DFT results

When an O atom (bonded to 1 In and 3 Zn; 2.65 Å from the defect) at an O vacancy holding one H (charge -1; as H on metal; the missing O was bonded to 2 In and 2 Zn; nearest metals Zn at 1.7 Å, In at 1.8 Å, Zn at 2.0 Å, In at 2.4 Å and In at 3.5 Å) in amorphous oxide with a metal composition of In:Ga:Zn = 2:1:3 is calculated with LAK on r2SCAN geometries (remark: such values missed their lab check; a learned potential made the glass; it may ionize in a larger cell; metals trap two of the electrons, and in HSE06 such forms are almost never as stable as charge +1), the quadrupole coupling C_Q of ¹⁷O is -2.65 MHz.